Crystal & Case & Theory & Remark & Result \\
\hline
amorphous MoO3 with 4.1 OH per nm² (a model of molybdenum's native oxide) & reaction O-H* + Mo(C6H6)2 → O-Mo(C6H6)(C6H6·H)*, 1.46 nm² cell, gas at 10 Pa & transition-state theory on rev-vdW-DF2//r2SCAN+rVV10 & this method missed its lab check on sticking probabilities; a higher saddle may lie on the way; a lower path may exist; a structure isn't fully relaxed; an unconfirmed saddle; an upper limit; one patch of a glass that a learned potential made; the product can fall back, so it assumes a further step that takes 1 s; with estimated vibrations & log10 of the site-normalised net rate (s⁻¹) at 150 °C, parallel reactions not considered -3.4; log10 of the site-normalised net rate (s⁻¹) at 250 °C, parallel reactions not considered -2.6; log10 of the site-normalised net rate (s⁻¹) at 350 °C, parallel reactions not considered -2.0; log10 of the site-normalised net rate (s⁻¹) at 450 °C, parallel reactions not considered -2.2 \\
non-crystalline RuO$_{2}$ skin on Ru(0001) carrying 3.8 OH groups per nm² (native oxide of ruthenium, modelled) & reaction O-H* + Zr(NMe2)4 → O-Zr(NMe2)3* + HNMe2 (Zr(NMe2)4 = tetrakis(dimethylamido)zirconium), 1.57 nm² periodic slab, gas held at 10 Pa & transition-state theory on rev-vdW-DF2//r2SCAN+rVV10 & this method missed its lab check on sticking probabilities; includes a change of the surface's moments; includes a rearrangement of the surface; its electronic state is in doubt; one patch of a glass that a learned potential made & Arrhenius activation energy of the surface reaction starting from the adsorbed state at 250 °C 0.06 eV; log10 of the forward rate constant from the adsorbed state (s⁻¹) at 250 °C 12.3 \\